Computed values

HSE06 predicts that PbNi₂Sc [Fm3̄m] has a stiffness matrix element C44 of 67.52 GPa, a Poisson's ratio (Voigt–Reuss–Hill average) of 0.328, a longitudinal sound velocity vl (polycrystalline) of 4.427 km/s, an isotropic aggregate VS of 2.240 km/s and a Debye temperature (elastic) of 298.9 K.
PBEsol gives RuTaLiGe [F4̄3m] a stiffness matrix element C44 of 126.3 GPa, a Poisson's ratio (Voigt–Reuss–Hill average) of 0.302, a longitudinal sound velocity vl (polycrystalline) of 5.318 km/s, an isotropic aggregate VS of 2.834 km/s and a Debye temperature (elastic) of 392.7 K.
HSE06 predicts that MgPtCuTl [F-43m] has a stiffness matrix element C44 of 54.25 GPa and a Poisson's ratio (Voigt–Reuss–Hill average) of 0.410.
PET-OMAD-S (machine-learned potential) predicts that Ag₂CdZr [I4̄m2] has a stiffness matrix element C44 of 62.31 GPa and a Poisson's ratio (Voigt–Reuss–Hill average) of 0.383.
MACE-MPA-0 (machine-learned potential) gives ordered MgSe₀.₂Te₀.₈ [I4̄m2] a stiffness matrix element C44 of 17.74 GPa, a Poisson's ratio (Voigt–Reuss–Hill average) of 0.348, a longitudinal sound velocity vl (polycrystalline) of 3.938 km/s, an isotropic aggregate VS of 1.900 km/s and a Debye temperature (elastic) of 198.9 K.
PET-MAD-S 1.6 (machine-learned potential) gives Nb₂HfN [P4/nmm] a stiffness matrix element C44 of 38.59 GPa, a Poisson's ratio (Voigt–Reuss–Hill average) of 0.342, a longitudinal sound velocity vl (polycrystalline) of 4.762 km/s, an isotropic aggregate VS of 2.335 km/s and a Debye temperature (elastic) of 316.7 K.
PET-MAD-S 1.6 (machine-learned potential) predicts that ordered KMgP₀.₅As₀.₅ [P4mm] has a stiffness matrix element C44 of 16.45 GPa, a Poisson's ratio (Voigt–Reuss–Hill average) of 0.211, a longitudinal sound velocity vl (polycrystalline) of 4.907 km/s, an isotropic aggregate VS of 2.969 km/s and a Debye temperature (elastic) of 330.4 K.
r2SCAN gives Zn₃FeTe₄ [P4̄2m] a stiffness matrix element C44 of 30.74 GPa, a maximum zone-centre phonon frequency ω_max of the modelled cell of 210.3 1/cm, a max. atomic spin moment ms of 3.435 μB, a Poisson's ratio (Voigt–Reuss–Hill average) of 0.306, a longitudinal sound velocity vl (polycrystalline) of 3.758 km/s and an isotropic aggregate VS of 1.986 km/s.
PET-OMat-S (machine-learned potential) predicts that Ti₄CN₂ [I4/mmm] has a stiffness matrix element C44 of 129.6 GPa, a Poisson's ratio (Voigt–Reuss–Hill average) of 0.246, a longitudinal sound velocity vl (polycrystalline) of 8.899 km/s, an isotropic aggregate VS of 5.162 km/s and a Debye temperature (elastic) of 764.1 K.
MACE-MPA-0 (machine-learned potential) gives Cu₂NiFe [I4̄m2] a stiffness matrix element C44 of 107.0 GPa, a Poisson's ratio (Voigt–Reuss–Hill average) of 0.316, a longitudinal sound velocity vl (polycrystalline) of 5.555 km/s, an isotropic aggregate VS of 2.881 km/s and a Debye temperature (elastic) of 422.4 K.
SevenNet-0 (machine-learned potential) gives AlZnCuBa [R3m] a stiffness matrix element C44 of 12.16 GPa, a Poisson's ratio (Voigt–Reuss–Hill average) of 0.328, a longitudinal sound velocity vl (polycrystalline) of 3.565 km/s, an isotropic aggregate VS of 1.802 km/s and a Debye temperature (elastic) of 207.4 K.
PET-OMat-S (machine-learned potential) gives Si₃Ge₂Sn [P3m1] a stiffness matrix element C44 of 36.64 GPa, a Poisson's ratio (Voigt–Reuss–Hill average) of 0.238, a hardness (Vickers, empirical estimate) of 6.110 GPa, a longitudinal sound velocity vl (polycrystalline) of 5.385 km/s, an isotropic aggregate VS of 3.159 km/s and a Debye temperature (elastic) of 362.6 K.